rev-vdW-DF2//r2SCAN+rVV10 predicts that the removal of one surface atom as ZnF2(g) on initially bare wurtzite ZnO(10-10), after replacing 6.0 O per nm² by 2 F each (1.34 nm² cell) (remark: not checked against measurements; an upper bound) has an E_rem, lowest value among the sites found, any ligands sourced from the surface of 3.38 eV.
PBEsol predicts that the band of the bend of OH bonded to Si (mixed with the Si-O stretch of OH bonded to Si; motion of the slab's own bonds; the lower in wavenumber of 2 such; one mode per cell) at the reacting site before the step O-H* + SiMe3Cl → O-SiMe2Cl* + CH4 on amorphous SiO2 with 4.1 OH per nm² (1.5 nm² cell) (remark: such values missed their lab check in r2SCAN+rVV10; one small patch, and a learned potential made the glass; less sure, as it couples to atoms that were held) has a ν̃_harm of 812 1/cm.